Calculated properties

DFT-r2SCAN predicts that BaLa₂Ni (R3m) has an electron occupation of the 3d subshell per nickel atom of 8.8 and an occupied Ni 3d band centre relative to EF of -2.44 eV.
DFT-r2SCAN predicts that ZrCrP (P4/nmm) has an absorption cross section per unit volume of a small sphere in water from 400 to 700 nm of 13 μm²/μm³ and an absorption cross section per unit volume of a small sphere in water from 700 to 1350 nm of 4.3 μm²/μm³.
DFT-r2SCAN gives MgMnPt2 (Cmmm) a shortest Mg–Pt bond length of 2.72 Å and a shortest Mn–Pt bond length of 2.72 Å.
r²SCAN+rVV10 predicts that CaAuBi₂ (P4/nmm) has a ρλ along the worst axis of 22.2 ×10⁻¹⁶ Ω m².
r²SCAN+rVV10 shifted to the HSE06 gap gives K₃Tm₂ScSe₆ (C2/m) a long-wavelength index of refraction of 2.31, a high-frequency relative permittivity of 5.34, a n(589 nm) of 2.46, a long-wavelength birefringence of 0.135, a birefringence Δn at 589 nm of 0.194 and a reciprocal dispersive power of 10.
DFT-r2SCAN predicts that SmPd₂Ga₂ (I4/mmm) has an average atomic basin volume of samarium from Bader analysis of 19.3 Å³, an average atomic basin volume of palladium from Bader analysis of 20.3 Å³ and an average atomic basin volume of gallium from Bader analysis of 16.6 Å³.
r²SCAN+U gives Tl₂CrF₅ (P4/mmm) a basal-plane hole effective mass of 2.6 m_e and a hole effective mass along the c axis of 3.8 m_e.
DFT-r2SCAN predicts that KCu₆P₂ (P4/mmm) has a shortest Cu–P bond length of 2.26 Å, a closest Cu–Cu contact distance of 2.51 Å and a shortest K–P bond length of 3.50 Å.
DFT-r2SCAN gives Ba6MgPd (Amm2) an average volume per atom of 52 Å³ per atom.
r²SCAN+rVV10 shifted to the HSE06 gap predicts that RbKWS₄ (P2₁/m) has an E_onset (direct absorption, α = 1/μm) of 2.88 eV, a calculated excess of the optical onset over the energy gap of 0.06 eV, an E_onset (direct absorption, α = 10/μm) of 3.15 eV, a coefficient of direct absorption for 589 nm light of 0.00 per μm and an ideal solar conversion efficiency of a 0.5 micron thick PV cell without phonon-assisted absorption of 5.9 %.
DFT-r2SCAN gives Zr₂GaC (R3m) a ρλ along the worst axis of 80.1 ×10⁻¹⁶ Ω m².
DFT-r2SCAN gives Y4Ru3Au (P4/mmm) an average volume per atom of 20 Å³ per atom.
DFT-r2SCAN predicts that Tl₂VTe₃O₁₂ (R-3m) has an unsigned on-site spin magnetic moment (V, w/ SOC) of 0.72 μB.
r²SCAN+rVV10 predicts that Sc2SnTe (I41/amd) has an average atomic basin volume of scandium from Bader analysis of 12.6 Å³, an average atomic basin volume of tin from Bader analysis of 38.4 Å³ and an average atomic basin volume of tellurium from Bader analysis of 37.7 Å³.
r²SCAN+rVV10 gives Na₃Tl₃CaCl₈ (R-3m) an average atomic basin volume of sodium from Bader analysis of 9.2 Å³, an average atomic basin volume of thallium from Bader analysis of 31.3 Å³, an average atomic basin volume of calcium from Bader analysis of 12.9 Å³ and an average atomic basin volume of chlorine from Bader analysis of 33.7 Å³.
DFT-r2SCAN gives Ba4Cu3O6Se (Im-3m) a density of states at the Fermi level of 0.16 per eV per atom.
DFT-r2SCAN predicts that LaScPt₂Ga₂ (P-3m1) has an electronic density of states N(EF) with SO coupling of 0.54 per eV per atom.
r²SCAN+rVV10 gives Ba₄PdP (C2/m) a density of states at the Fermi level of 0.55 per eV per atom.
DFT-r2SCAN gives AgGa7 (Fm-3m) a mean Bader charge on silver atoms of -0.19 e and a mean Bader charge on gallium atoms of 0.03 e.
DFT-r2SCAN predicts that CaSn3S4 (Cmmm) has a Ca-3d N(EF) per eV per Ca atom of 0.001, a Sn-5s N(EF) per eV per Sn atom of 0.001, a Sn-5p N(EF) per eV per Sn atom of 0.006 and a S-3p N(EF) per eV per S atom of 0.001.
r²SCAN+rVV10 gives the 151Eu Mössbauer parameters of EuSnBr₄ (R-3m) a δIS (Eu, rel. to EuF₃) of -13.2 mm/s, an electric quadrupole interaction parameter eQV_zz for europium of 4.90 mm/s, an electric field gradient Vzz at Eu of 3.90 ×10²¹ V/m² and a Eu quadrupolar asymmetry parameter ηQ of 0.00.
r²SCAN+rVV10 predicts that BaSrNi (P21/m) has a ρλ along the worst axis of 92.3 ×10⁻¹⁶ Ω m².
DFT-r2SCAN predicts that NiFeTe3 (P-6c2) has an electron occupation of the 3d subshell per nickel atom of 8.9, an occupied Ni 3d band centre relative to EF of -2.14 eV, an electron occupation of the 3d subshell per iron atom of 6.7, an occupied Fe 3d band centre relative to EF of -3.13 eV, an electron occupation of the 5s subshell per tellurium atom of 1.9 and an occupied Te 5s band centre relative to EF of -11.77 eV.
DFT-r2SCAN gives NbFe₄Au (F-43m) an interband ε2 at 0.5 eV of 49, an interband ε2 at 0.75 eV of 69, an interband ε2 at 1 eV of 58, an interband ε2 at 1.25 eV of 39, an interband ε2 at 1.5 eV of 35 and an interband ε2 at 2 eV of 24.